Simulation summary

Calculations on a Si self-interstitial (Si_i) in palladium monosilicide (Pnma, No. 62) with RPBE (remark: the same calculation in r2SCAN missed its lab check on diffusion in compounds; its lowest form is Si on Pd's site plus Pd interstitial) yield a migration barrier (along b) of 0.72 eV, an activation energy of diffusion, formation plus migration (along b, stoichiometric crystal at 300 °C) of 2.93 eV, a migration barrier counted from the lowest metastable state on its path (along b) of 0.15 eV, a migration barrier (along c) of 0.72 eV, an activation energy of diffusion, formation plus migration (along c, stoichiometric crystal at 300 °C) of 2.93 eV and a migration barrier counted from the lowest metastable state on its path (along c) of 0.15 eV.